Simulation summary

| formula | symmetry | method | result |
|---|---|---|---|
| Rb2Bi2O5 | P1 | r2SCAN | electron effective mass along an axis tilted 16 degrees from [1−10] 1.1 m_e; electron effective mass m_e* (19° off the b-axis) 2.2 m_e; m_e* at 5° from the ab-plane normal 4.4 m_e |
| LaCrAl11 | C2/m | r2SCAN | plasma energy ħω_p 3.92 eV; root mean square (RMS) electron velocity on the Fermi surface 5.04 ×10⁵ m/s; figure of merit ρ_0λ 17.3 ×10⁻¹⁶ Ω m²; minimum plasma energy ħω_p 2.56 eV; plasma frequency along the direction where it is highest 4.60 eV; figure of merit ρλ along the optimal transport axis 12.9 ×10⁻¹⁶ Ω m² |
| CaNiCuP2 | I-4m2 | r2SCAN | colour parameter L* 69; a* value 3; CIELAB b* -3; CIE 1976 a,b chroma 5 |
| plutonium oxyfluoride | P4/nmm | r2SCAN | conduction-band effective mass 8.00 m_e |